{"formula": "a free-standing (-111) film of 6 cation layers cut from monoclinic (P21/c) ZrO2", "case": "bare, doped with 2 Gd for Zr and 1 O vacancy per 44 Å² cell, dopants in the middle layers", "xc": "LDA on r2SCAN+rVV10 geometries", "remark": "not checked against measurements", "solution energy (taking up bixbyite Gd2O3 and giving off monoclinic ZrO2) [eV per Gd]": 0.594, "magnitude of the change on doping in the vacuum-level step [eV]": 0.41}
{"formula": "a free-standing (101) film of 6 cation layers cut from tetragonal (P42/nmc) HfO2", "case": "indexed on a 3.6 × 3.6 × 5.2 Å cell, bare, doped with 2 Gd for Hf and 1 O vacancy per 45 Å² cell, dopants in the second cation layer", "xc": "one-shot HSE06 on r2SCAN+rVV10 orbitals and geometries", "remark": "not checked against measurements; the doped film is only metastable", "solution energy (taking up bixbyite Gd2O3 and giving off monoclinic HfO2) [eV per Gd]": -0.756}
{"formula": "slab model of the monoclinic Hf0.5Zr0.5O2 (-111) surface (P21/c, free-standing, 6 cation layers)", "case": "Hf and Zr in alternate planes, bare, doped with 2 Gd for Hf and 1 O vacancy per 44 Å² cell, dopants in the outermost cation layer", "xc": "PBEsol on r2SCAN+rVV10 geometries", "remark": "not checked against measurements", "solution energy (taking up bixbyite Gd2O3 and giving off monoclinic HfO2) [eV per Gd]": -0.392, "change on doping in the vacuum-level step (face near the dopants minus far face) [eV]": -1.11}